Computed values

At the transition-state theory on r²SCAN+rVV10 (no better than guessing on published processes) level, the initial uptake of bis(cyclopentadienyl)ruthenium after the inhibitor trimethoxy(propyl)silane (100 Pa; a layer with a one-molecule gap in each cell wherever it stays) on uncovered TiN(100) compared with amorphous SiO₂ having an OH density of 4.1 nm⁻² (precursor at 10 Pa) (remark: this method missed its lab check on sticking probabilities; first steps on ideal surfaces, not a film's selectivity; one patch of a glass that a learned potential made; the limits are for a further step that takes 1 s or no time; the slab has a lower form; this approach missed its lab check on selectivity; uptake on TiN(100) may be too high) shows a lower limit of lg(r_TiN(100)/r_SiO₂) at 250 °C of 4.5, a lower limit of lg(r_TiN(100)/r_SiO₂) at 350 °C of 3.1, an upper bound of the log10 uptake-rate ratio of TiN(100) to SiO₂ at 250 °C of 9.3 and an upper bound of the log10 uptake-rate ratio of TiN(100) to SiO₂ at 350 °C of 7.2.